Compound; Symmetry; Case; Theory; Result
tetragonal ScHf2Sn; P4/mmm; -; DFT-r2SCAN; ΔEf -0.3 eV/atom
trigonal Mn3Nb6O11; P-3m1; -; DFT-HSE06; ω_max(Γ) in HSE06 without LO-TO splitting 704 cm^-1
rhombohedral CdGa4As4Se; R3m; -; Boltzmann equation in r2SCAN+rVV10; "Wigner coherence term as a fraction of the total lattice thermal conductivity at 300 K (r2SCAN, Boltzmann transport) 1.11 %; max/min LTC anisotropy at 300 K (DFT-r2SCAN + BTE) 2.74; lattice thermal conductivity along the least conductive direction at 300 K (BTE, r2SCAN) 5.10 W/mK; average relative linewidth ⟨Γ/ω⟩ at 300 K from the r2SCAN phonon Boltzmann equation 0.90 %; direction-averaged lattice thermal conductivity κL at 300 K from dispersion-corrected r2SCAN 11.01 W/mK"
hexagonal Sc3IrAl3Ge2; P-62m; (10-10) face; DFT-r2SCAN; surface energy per unit area 1.4 J/m2
NaCl·H2O; Pmma; -; rev-vdW-DF2; ΔEf -1.4 eV/atom
α-magnesium antimonide; -; temperature: 900, bands: hse06, carriers: holes, doping: 19; derived from AMSET without the carriers' screening of phonons (r2SCAN's bands fitted to HSE06's, with spin-orbit coupling), and from the phonons' Boltzmann equation (r2SCAN+rVV10); dimensionless figure of merit at 900 K, optimized over hole concentration, with the phonon thermal conductivity scaled from 300 K 0.68
InHf3N2; P63/mmc; -; DFT-r2SCAN; V/N 15 Å³/atom
Ba3Si2As4; C2/c; -; Boltzmann equation in r2SCAN; "proportion of the phonon thermal conductivity due to interband tunnelling at 300 K in r2SCAN 12.51 %; max/min LTC anisotropy at 300 K (DFT-r2SCAN + BTE) 1.47; lattice thermal conductivity along the least conductive direction at 300 K (BTE, r2SCAN) 0.95 W/mK; mean fractional phonon linewidth ⟨Γ/ω⟩ at T = 300 K from r²SCAN 2.0 %; average κL at 300 K (BTE, r2SCAN) 1.14 W/mK"